DFT results

Within DD-r²SCANH with spin-orbit coupling, LiAlW2N4 (space group Pnnm) is found to have a calculated energy gap of 1.34 eV.

orthorhombic hafnium oxide (HfO2) (space group Pbcn) was studied in HSE06, where its calculated energy gap equals 6.42 eV. Experiment gives HfO2 (phase not stated) a band gap of 5.8 eV (approximate value).

Within HSE06, orthorhombic Mo2SiS6 (space group Cmm2) is found to have a calculated energy gap of 2.39 eV.

Within HSE06, LiBa3LaTeO8 (space group Cmcm) is found to have a calculated energy gap of 4.34 eV.